Computed values

1. indium zinc oxide (amorphous, 1 In per 5 Zn), Zn atom (bonded to 4 O at 1.90 to 2.10 Å), sample 3, generated by quenching, no defect introduced: LAK on r2SCAN geometries (remark: such values missed their lab check; a learned potential made the glass) nuclear quadrupole coupling constant C_Q of ⁶⁷Zn 20.5 MHz
2. gallium zinc oxide (amorphous, 1 Ga per 5 Zn), Zn atom (neighbours O at 1.95, 1.97, 1.99 and 2.02 Å; nearest metal Zn at 2.90 Å; 2.44 Å from the defect) at interstitial H (charge +1; as a hydroxyl; nearest metals Zn at 2.4 Å, Zn at 2.6 Å, Zn at 3.1 Å, Ga at 3.1 Å and Zn at 3.1 Å): LAK on r2SCAN geometries (remark: such values missed their lab check; a learned potential made the glass) nuclear quadrupole coupling constant C_Q of ⁶⁷Zn 18.1 MHz, electric field gradient asymmetry parameter 0.65
3. indium zinc oxide (amorphous, 1 In per 2 Zn), Zn atom (bonded to 5 O at 1.98 to 2.21 Å), sample 6, generated by quenching, no defect introduced: LAK on r2SCAN geometries (remark: such values missed their lab check; a learned potential made the glass) nuclear quadrupole coupling constant C_Q of ⁶⁷Zn 12.7 MHz
4. gallium zinc oxide (amorphous, 2 Ga per 1 Zn), Zn atom (bonded to 4 O; to 5 O without the defect; 2.37 Å from the defect) at an O vacancy holding one H (charge +1; as H on metal; the missing O was bonded to 2 Ga and 1 Zn; nearest metals Ga at 1.6 Å, Zn at 2.4 Å, Ga at 2.4 Å, Ga at 3.1 Å and Ga at 3.1 Å): DFT-r2SCAN (remark: such values missed their lab check; a learned potential made the glass) nuclear quadrupole coupling constant C_Q of ⁶⁷Zn 19.4 MHz, electric field gradient asymmetry parameter 0.59